DFT results

G₀W₀@r2SCAN, with spin-orbit coupling where it matters, averaged at 300 K, over all directions gives CaBi2Ta2O9 in I4/mmm (start: r²SCAN, carriers: holes) an avg. mh* at the G0W0 level of 3.13 mₑ. G₀W₀@r2SCAN, with spin-orbit coupling where it matters, averaged at 300 K, over all directions gives O₉Sc₄Sr₃ in R3 an avg. mh* at the G0W0 level of 5.96 mₑ. G₀W₀@r2SCAN, with spin-orbit coupling where it matters, averaged at 300 K, over all directions gives Ba₂GeP₂ in P2₁/c an avg. mh* at the G0W0 level of 1.03 mₑ. G₀W₀@r2SCAN, with spin-orbit coupling where it matters, averaged at 300 K, over all directions gives rutile germanium dioxide (start: r²SCAN, carriers: holes) an avg. mh* at the G0W0 level of 1.42 mₑ. G₀W₀@r2SCAN, with spin-orbit coupling where it matters, averaged at 300 K, over all directions gives BiGaO₃ in Pcca an avg. mh* at the G0W0 level of 1.36 mₑ. G₀W₀@r2SCAN, with spin-orbit coupling where it matters, averaged at 300 K, over all directions gives O₁₂Ra₄TiZr₃ in P4/mmm an avg. mh* at the G0W0 level of 2.48 mₑ. G₀W₀@r2SCAN, with spin-orbit coupling where it matters, averaged at 300 K, over all directions predicts that AcGaO₃ in Pm-3m has an avg. mh* at the G0W0 level of 1.51 mₑ. G₀W₀@r2SCAN, with spin-orbit coupling where it matters, averaged at 300 K, over all directions predicts that BiBr₅Ca₄ in C2/m has an avg. mh* at the G0W0 level of 0.626 mₑ. G₀W₀@r2SCAN, with spin-orbit coupling where it matters, averaged at 300 K, over all directions gives Al₃As₄Ga in P-43m an avg. mh* at the G0W0 level of 0.52 mₑ. G₀W₀@r2SCAN, with spin-orbit coupling where it matters, averaged at 300 K, over all directions predicts that LiScO₂ (lithium scandate) in I4₁/amd has an avg. mh* at the G0W0 level of 1.68 mₑ. G₀W₀@r2SCAN, with spin-orbit coupling where it matters, averaged at 300 K, over all directions predicts that zincblende magnesium selenide has an avg. mh* at the G0W0 level of 1.283 mₑ. G₀W₀@r2SCAN, with spin-orbit coupling where it matters, averaged at 300 K, over all directions predicts that Ge₄SSe₃ in Pmn2₁ has an avg. mh* at the G0W0 level of 0.393 mₑ. G₀W₀@r2SCAN, with spin-orbit coupling where it matters, averaged at 300 K, over all directions predicts that Mg₂N₄SiSn in I-42m has an avg. mh* at the G0W0 level of 1.558 mₑ. G₀W₀@r2SCAN, with spin-orbit coupling where it matters, averaged at 300 K, over all directions gives Ag₂Ga₂S₃Se in C2 an avg. mh* at the G0W0 level of 0.787 mₑ. G₀W₀@r2SCAN, with spin-orbit coupling where it matters, averaged at 300 K, over all directions gives Ba3Hf2O7 in I4/mmm an avg. mh* at the G0W0 level of 2.87 mₑ. G₀W₀@r2SCAN, with spin-orbit coupling where it matters, averaged at 300 K, over all directions predicts that Ga₃O₁₄SbSi₂Sr₃ in P321 has an avg. mh* at the G0W0 level of 8.43 mₑ.